Computed values

Task: estimate the r2SCAN+D3(BJ) result for In substituting for Cu in CuTi2Te4 in I41/amd (1 in 4).
Answer: density of states within about 0.4 eV of the Fermi level 0.488 states/eV per atom, spin polarisation near the Fermi level 78.90 %, net spin moment of the cell 6.029 μB and largest spin moment on one atom 0.820 μB

Task: estimate the HSE result for the (010) surface of Rb3LaCl6 in C2/m (16.0 Å film).
Answer: calculated band gap 6.1 eV

Q: What does HSE give for CaMn2As2 in P-3m1?
A: The calculated widest gap near the Fermi level is 1.125 eV, the calculated gap between filled and empty levels is 1.125 eV and the largest spin moment on one atom is 4.445 μB.

Task: estimate the MACE-MPA-0 (machine-learned potential) result for the W_Ag defect (site 2 of 2) in Ag₃AsS₄ in Pmn2₁, #31 (on 1 of 12 sublattice sites).
Answer: substitution energy -1.2 eV

Task: estimate the HSE result for a (101̄0)-oriented BaCoO₈V₂ surface in P3̄, #147 (13.4 Å thin film).
Answer: calculated band gap 2.5 eV

Q: What does HSE give for the Cl_O defect (site 3 of 3) in LiO₆Pb₂Ru in P2₁/c, #14 (on 1 of 24 sublattice sites)?
A: The density of states within about 0.4 eV of the Fermi level is 0.104 states/eV per atom, the spin polarisation near the Fermi level is 4.42 %, the net spin moment of the cell is 5.341 μB and the largest spin moment on one atom is 1.499 μB.

Task: estimate the LAK result for a (110)-oriented HgKTeTl surface in F4̄3m, #216 (11.3 Å thin film) (remark: doubtful: it includes the strain energy of another functional's geometry).
Answer: surface energy 0.2 J/m²

Q: What does optB88-vdW give for the v_Sn⁰ defect (6-fold site) in Ru₃S₂Sn₂ in R3̄m, #166 (supercell size: 28 atoms, reference: pure elements) (remark: doubtful: it includes the strain energy of another functional's geometry)?
A: The formation energy is 2.8 eV.

Q: What does r²SCAN give for a (010)-oriented B₄FeHf surface in Cmmm, #65 (9.0 Å thin film)?
A: The work function is 4.7 eV.

Q: What does r²SCAN give for a neutral N vacancy (next to 1 Si) in HfGe4SiN8 in R3m (28-atom cell)?
A: The largest shift of a host atom is 0.230 Å.

Q: What does HSE give for Ge₂MoSi₂V in Aem2, #39?
A: The calculated band gap is 0.0 eV.

Task: estimate the SOGGA result for the (100) surface of Sc5Sb4Se in Immm (8.1 Å film).
Answer: density of states within about 0.2 eV of the Fermi level 0.469 states/eV per atom